| formula | space group | method | result |
|---|---|---|---|
| ZrCrFe | C2/m | r²SCAN | mean Bader basin volume (Zr) 15.1 Å³; mean Bader basin volume (Cr) 15.1 Å³; mean Bader basin volume (Fe) 16.6 Å³ |
| L12 CoNi3 | - | r²SCAN | nearest neighbours (Co–Ni) 2.47 Å |
| orthorhombic As2 Ga1 K1 Rb2 | #72 | r2SCAN+rVV10 | mean electron mass 0.16 electron masses |
| Sc4GaSbO | Cmcm | r²SCAN | plasma frequency 2.20 eV; rms Fermi velocity 2.47 ×10⁵ m/s; resistivity times mean free path 26.6 ×10⁻¹⁶ Ω m²; lowest plasma frequency 2.04 eV; highest plasma frequency 2.42 eV; resistivity times mean free path along best axis 22.0 ×10⁻¹⁶ Ω m² |